Q: What does WC give for YMoN₃ (Ama2)?
A: The atomic volume is 14.5 Å^3/atom.